[r2SCAN+D3(BJ)] InGa2As2Sb in I-4m2, Be substituting for Ga, 1 in 10 (remark: doubtful): substitutional energy = 0.71 eV
[r²SCAN] BrClCsF in P6₃mc, hexagonal: CBM effective mass = 1.15 m0
[PET-MAD-S 1.6 (machine-learned potential)] Cd6S5Te in C2, (100) surface, 18.9 Å film: surface energy γ = 0.45 J/m^2
[vdW-DF2] Gd₂O₇Si₂ in P2₁/c, monoclinic, (010) facet, t_film = 16.5 Å (remark: doubtful: it includes the strain energy of another functional's geometry): surface energy γ = 1.03 J/m^2